{"formula": "the gas-phase ion-pair formation e⁻ + Ga(NCO) → Ga⁺ + NCO⁻ + e⁻", "xc": "CCSD(T)//ωB97X-D3(BJ)", "remark": "not checked against measurements", "thermochemical threshold energy at 0 K [eV]": 7.04}
{"formula": "zinc-blende aluminum monophosphide", "sg": "No. 216", "case": "H_i center, charge state +1", "xc": "r2SCAN", "remark": "rough, as an atom is too loosely held to be harmonic", "on-site force constant of H (softest direction) [eV/Å²]": 0.3, "on-site force constant of H (intermediate direction) [eV/Å²]": 0.3, "on-site force constant of H (stiffest direction) [eV/Å²]": 20.5}
{"formula": "gaseous Fe(CO)3(NCMe)", "case": "name: (acetonitrile)tricarbonyliron", "xc": "binary-encounter-Bethe (BEB) theory on Hartree-Fock orbitals with an ωB97M-V threshold", "remark": "not checked against measurements; Hartree-Fock's electronic state may differ from DFT's", "total electron-impact ionization cross section at 50 eV [Å²]": 14.4, "total electron-impact ionization cross section at 70 eV [Å²]": 16.2, "total electron-impact ionization cross section at 100 eV [Å²]": 16.7, "total electron-impact ionization cross section at 200 eV [Å²]": 14.5, "total electron-impact ionization cross section at 500 eV [Å²]": 9.24, "total electron-impact ionization cross section at 1000 eV [Å²]": 5.81}
{"formula": "gas-phase reaction GaMe3(SMe2) → GaMe3 + Me2S", "xc": "a collision-limit estimate on CCSD(T)//PBE0-D3(BJ)", "remark": "not checked against measurements", "log10 of an upper bound on the high-pressure rate constant in s⁻¹ (200 °C)": 11.5, "log10 of an upper bound on the high-pressure rate constant in s⁻¹ (300 °C)": 12.5}
{"formula": "amorphous In-Ga-Zn oxide (In:Ga:Zn = 2:3:1)", "case": "O atom (bonded to 1 Ga and 3 Zn; 2.95 Å from the defect) at interstitial H (charge +1; as a hydroxyl; nearest metals Ga at 2.4 Å, In at 2.4 Å, Zn at 2.5 Å, Ga at 2.6 Å and Ga at 2.9 Å)", "xc": "r2SCAN", "remark": "such values missed their lab check; a learned potential made the glass", "quadrupole coupling C_Q of ¹⁷O [MHz]": -2.10, "field-gradient asymmetry η": 0.82}
{"formula": "bixbyite indium sesquioxide", "case": "nearest-neighbor Mg_In–V_In pair, charge 0, spin 1, on the In site with 6 O at a mean 2.18 Å and the In site with 6 O at a mean 2.19 Å, about C1 symmetry, nucleus: O with 1 O at 1.21 Å, 1.21 Å from the atom with the most spin", "xc": "HSE06", "principal ¹⁷O hyperfine value (smallest in size) [MHz]": 48.1, "principal ¹⁷O hyperfine value (middle in size) [MHz]": -83.9, "principal ¹⁷O hyperfine value (largest in size) [MHz]": -87.7, "core-polarization part of the isotropic ¹⁷O hyperfine coupling [MHz]": 72.2}
{"formula": "two-atom system of uncharged Cs and Bi in free space", "case": "lowest electronic state found, relative to the separated-atom limit", "xc": "scalar-relativistic LDA", "remark": "not checked against measurements; lacks spin-orbit coupling, which matters here", "interaction energy (2 Å apart) [eV]": 8.885, "interaction energy (2.2 Å apart) [eV]": 3.600, "interaction energy (2.4 Å apart) [eV]": 1.081, "interaction energy (2.6 Å apart) [eV]": -0.030, "interaction energy (2.8 Å apart) [eV]": -0.671, "interaction energy (3 Å apart) [eV]": -1.112}
{"formula": "amorphous TiO2 film surface with an areal OH density of 4.1/nm²", "case": "reaction EtOH → OEt* + H* (by O-H scission; EtOH = ethanol), supercell area 1.46 nm², p_gas = 10 Pa", "xc": "transition-state theory on HSE06-D3(BJ)//r2SCAN+rVV10", "remark": "r2SCAN+rVV10 missed its lab check on sticking probabilities; one patch of a glass that a learned potential made; the saddle may be that of another motion; with estimated vibrations", "log10 of the rate constant of the reaction from the adsorbed state in s⁻¹ (250 °C)": 7.6}
{"formula": "aqueous cleavage of the B-O bond of B(OH)2-OPO(OH)2 (a cluster model of borophosphosilicate glass) by water (helped by H3PO4)", "case": "plus 3 explicit H2O, etchant conc. 1 M, proceeding associatively", "xc": "B3LYP-D4/C-PCM", "remark": "this method missed its lab check", "Gibbs energy rise at 25 °C (between the two points that set ωB97M-V's barrier) [kJ/mol]": 28.4}
{"formula": "a-Al5Mo", "case": "liquid-quenched, without atomic vibrations", "xc": "r2SCAN + Kubo-Greenwood on PBEsol geometries", "remark": "this method missed its lab check on glasses; a learned potential made the glass", "residual resistivity [μΩ cm]": 222}
{"formula": "single Sc adatom on L12-Al3Sc(100) with mixed Al/Sc termination", "case": "bulk-terminated, minimum-surface-energy termination", "xc": "r2SCAN", "remark": "not checked against measurements; uses lower magnetic states in which it wasn't relaxed", "Vineyard attempt frequency [THz]": 5.4, "magnitude of the saddle's imaginary frequency [THz]": 1.2}
{"formula": "tetragonal P42/nmc ZrO2 with Y and Ta substituting 6.25% and 6.25% of the cations, respectively", "case": "-2% biaxial strain relative to the polar phase's (001) plane, lowest-energy orientation for this phase, one Zr28Y2Ta2O64 SQS cell", "xc": "LDA", "remark": "not checked against measurements", "shortest edge of the pseudocubic cell [Å]": 4.923, "middle edge of the pseudocubic cell [Å]": 5.096, "longest edge of the pseudocubic cell [Å]": 5.112}
{"formula": "Au2 adsorbed on clean wurtzite ZnO(10-10)", "case": "lowest-energy isomer identified, without surface reaction", "xc": "HSE06+D3(BJ)//r2SCAN+rVV10", "remark": "the same calculation in r2SCAN+rVV10 missed its lab check", "binding energy per atom against isolated adatoms (positive if bound) [eV]": 0.91, "energy to detach one atom as an isolated adatom [eV]": 1.82, "binding energy per atom against free atoms (positive if bound) [eV]": 2.33}
{"formula": "electron-impact dissociative attachment of RuO2I gas forming RuOI and O⁻", "xc": "PBE0-D3(BJ)//ωB97X-D3(BJ)", "remark": "not checked against measurements; a ground state's spin is unsure", "thermochemical threshold energy at 0 K [eV]": 3.40}
{"formula": "iridium cluster (n = 2) on a monolayer MoSe2 support", "case": "lowest-energy isomer identified, without surface reaction", "xc": "rev-vdW-DF2", "remark": "the same calculation in r2SCAN+rVV10 missed its lab check; rests on an intact structure that is metastable against reacting with the surface", "binding energy per atom against isolated adatoms (positive if bound) [eV]": 0.40, "energy to detach one atom as an isolated adatom [eV]": 0.80, "energy per atom relative to the bulk metal [eV]": 4.15, "binding energy per atom against free atoms (positive if bound) [eV]": 3.56}
{"formula": "zinc-blende indium monoarsenide", "case": "Hf_In center, charge state +1", "xc": "r2SCAN", "remark": "the host's gap nearly or wholly closes in this functional", "stretching force constant between Hf and As (the 4 nearest As) [eV/Å²]": 7.4}
{"formula": "a-GeO2", "case": "reaction Ge-O + HF → Ge-F + H-O of one molecule with one Ge-O bond, at one 1.76 Å bond picked as typical, with the attacked Ge bonded to O at 1.74, O at 1.76, O at 1.76 and O at 1.77 Å, and the leaving O to 2 Ge at an angle of 126° to the bond, at the transition state", "xc": "r2SCAN+rVV10", "remark": "a learned potential made the glass; the attacked bond doesn't fully break", "Bader charge of the attacked Ge [e]": 2.52, "Bader charge of the leaving O [e]": -1.25, "Bader charge of the molecule's F [e]": -0.75, "Bader charge of the transferred H [e]": 0.68}
{"formula": "HfO2", "sg": "Pca21", "case": "interstitial Ar", "xc": "r2SCAN", "Bader charge of the Ar atom (defect charge +4) [e]": -0.01, "Bader charge of the Ar atom (defect charge 0) [e]": -0.04, "Bader charge of the Ar atom (defect charge -1) [e]": -0.05, "Bader charge of the Ar atom (defect charge -2) [e]": -0.05}
{"formula": "gas-phase reaction SiH3CH3 → CH4 + SiH2", "xc": "PBE0-D3(BJ)", "magnitude of the transition state's imaginary frequency [cm-1]": 1224, "Si-C distance in the transition state (breaking bond) [Å]": 2.243, "Si-H distance in the transition state (breaking bond) [Å]": 1.511, "C-H distance in the transition state (forming bond) [Å]": 1.517}
{"formula": "S at the Cu(111)/TiN(111) coincidence interface with Ti-terminated TiN", "case": "solute at the most stable interstitial site, one per 0.66 nm², 4:3 coincidence cell, 30° rotation, TiN strained by -2.4% and -2.4%", "xc": "r2SCAN", "remark": "not checked against measurements; an idealized interface, with no sites tried inside the TiN", "segregation energy from a substitutional site in bulk Cu (negative if bound) [eV]": -0.71}
{"formula": "interstitial H near the interface of amorphous Al2O3 on amorphous InGaZn4O7", "case": "2.2 Å into the amorphous InGaZn4O7 from interface 1, bonded to 1 O at charge +1, bonded to 2 Ga at charge -1", "xc": "TASK", "remark": "one site in one model; a metastable level in HSE06; the glass itself may hold the carrier; the same calculation in HSE06 missed its lab check", "transition level above valence band of amorphous InGaZn4O7 (0/-1) [eV]": 0.66}
{"formula": "SiOCH, modeled as methylated amorphous SiO2 with 2.8 Si-CH3 and 1.4 OH per nm²", "case": "GeH4 adsorbed, surface cell area 1.45 nm²", "xc": "ωB97M-V//r2SCAN+rVV10", "remark": "not checked against measurements; one patch of a glass that a learned potential made; the slab may have a lower form", "molecular adsorption energy (negative if bound) [eV]": -0.33}
{"formula": "Nb4CoSi", "sg": "P4/mcc", "case": "r2SCAN structure", "xc": "r2SCAN with spin–orbit coupling + Boltzmann transport with a constant mean free path", "remark": "not checked against measurements", "transverse orbital magnetoresistance Δρ/ρ (averaged over three axes, with field times mean free path at 100 T nm) [%]": 2.8, "transverse orbital magnetoresistance Δρ/ρ (averaged over three axes, with field times mean free path at 1000 T nm) [%]": 71, "longitudinal orbital magnetoresistance Δρ/ρ (averaged over three axes, with field times mean free path at 100 T nm) [%]": 1.2, "longitudinal orbital magnetoresistance Δρ/ρ (averaged over three axes, with field times mean free path at 1000 T nm) [%]": 25}
{"formula": "(0001) surface of β-Si3N4 bearing 6.0 NH2 and 6.0 NH per square nanometer", "case": "band of the antisymmetric N-H stretch of hydrogen-bonded NH2 bonded to N (mixed with the N-H stretch of NH bonded to Mo and N; one mode per cell) at the reacting site after the step N-MoF5* + N2H4 → N-MoF4(NHNH2)* + HF (earlier: MoF6 binds at N-H and loses F as HF; one surface proton had also moved), 1.5 nm² surface cell", "xc": "rev-vdW-DF2", "remark": "not checked against measurements; the product may have lower forms", "infrared intensity (per cell, field normal to the surface) [km/mol]": 0.2}